DFT (r2SCAN) predicts that ordered SrZn2In0.5Al1.5 [No. 115] has an avg. Bader charge (Sr) of 1.35 e, an avg. Bader charge (Zn) of -0.92 e, an avg. Bader charge (In) of -0.30 e and an avg. Bader charge (Al) of 0.43 e.
r²SCAN+U gives Mn15CrO32 [C2/m] an avg. Bader charge (Mn) of 1.99 e, an avg. Bader charge (Cr) of 2.06 e and an avg. Bader charge (O) of -1.00 e.
DFT (r2SCAN) predicts that Nb4GeB2P [No. 187] has an avg. Bader charge (Nb) of 1.30 e, an avg. Bader charge (Ge) of -0.84 e, an avg. Bader charge (B) of -1.57 e and an avg. Bader charge (P) of -1.22 e.
r²SCAN+U+rVV10 predicts that the cesium potassium chromium bromide Cs2KCr2Br7 [No. 139] has an avg. Bader charge (Cs) of 0.84 e, an avg. Bader charge (K) of 0.88 e, an avg. Bader charge (Cr) of 1.26 e and an avg. Bader charge (Br) of -0.73 e.
r²SCAN+rVV10 gives C6H8N2OS [No. 14] an avg. Bader charge (C) of 0.45 e, an avg. Bader charge (H) of 0.13 e, an avg. Bader charge (O) of -1.23 e, an avg. Bader charge (N) of -1.29 e and an avg. Bader charge (S) of 0.01 e.
r²SCAN+rVV10 gives gadolinium triiodide (GdI3) [No. 12] an avg. Bader charge (Gd) of 1.87 e and an avg. Bader charge (I) of -0.62 e.
DFT (r2SCAN) gives the hafnium titanium arsenide Hf3Ti2As3 [No. 193] an avg. Bader charge (Hf) of 1.17 e, an avg. Bader charge (Ti) of 1.02 e and an avg. Bader charge (As) of -1.85 e.
r²SCAN+rVV10 predicts that C16H15BrN2O [No. 2] has an avg. Bader charge (C) of 0.16 e, an avg. Bader charge (H) of 0.08 e, an avg. Bader charge (O) of -1.26 e, an avg. Bader charge (N) of -1.26 e and an avg. Bader charge (Br) of -0.10 e.
DFT (r2SCAN) predicts that the lithium lanthanum iridium germanide LiLa2Ir4Ge3 [No. 115] has an avg. Bader charge (Li) of 0.84 e, an avg. Bader charge (La) of 1.62 e, an avg. Bader charge (Ir) of -1.16 e and an avg. Bader charge (Ge) of 0.18 e.
DFT (r2SCAN) gives the Nb-Co-Rh-Cu compound NbCoRhCu [No. 216] an avg. Bader charge (Nb) of 1.29 e, an avg. Bader charge (Co) of -0.24 e, an avg. Bader charge (Rh) of -0.94 e and an avg. Bader charge (Cu) of -0.11 e.
DFT (r2SCAN) gives filled skutterudite BaFe4Sb12 an avg. Bader charge (Ba) of 1.20 e, an avg. Bader charge (Fe) of 0.02 e and an avg. Bader charge (Sb) of -0.11 e.
r²SCAN+rVV10 gives platinum ditelluride (PtTe2) [No. 186] an avg. Bader charge (Pt) of -0.43 e and an avg. Bader charge (Te) of 0.22 e.